Simulation summary

According to a calculation of effective masses (r2SCAN on HSE06's structure, without spin-orbit coupling), HgAs₂O₆ (P3̄1m, #162) has a mean hole mass of 1.05 mₑ, a density-of-states mass of the electrons of 0.23 mₑ, an electron mass in the lightest direction of 0.24 mₑ, an electron mass in the heaviest direction of 0.24 mₑ, an electrons' distance to the next band at their edge of 4.21 eV and a density-of-states mass of the holes of 6.96 mₑ.
According to r2SCAN+rVV10, averaged at 300 K, CoSBr (Pmmn, #59) has a mean hole mass of 0.29 mₑ.